First-principles data

When K2Na2HgAs2 (R-3m) is calculated with PBEsol (remark: without LO-TO splitting), the highest zone-center phonon frequency is 238 cm⁻¹. When HfTaWMo (Cmm2) is calculated with SG4, the formation energy is 0.0 eV per atom.